{"formula": "amorphous InGaZnO4 with a low mass density of 5.24 g cm⁻³", "case": "In atom (bonded to 6 O; to 5 O without the defect; 3.64 Å from the defect) at interstitial H (charge -1; as a hydroxyl; nearest metals Zn at 2.5 Å, Ga at 2.5 Å, In at 2.6 Å, In at 2.7 Å and Zn at 3.0 Å)", "xc": "r²SCAN", "remark": "such values missed their lab check, which had only other elements; a learned potential made the glass; metals trap two of the electrons, and in HSE06 such forms are almost never as stable as charge +1; includes a lasting rearrangement of the glass; the sign means little, as η is near 1", "quadrupole coupling C_Q of ¹¹⁵In [MHz]": -193, "field-gradient asymmetry η": 0.95}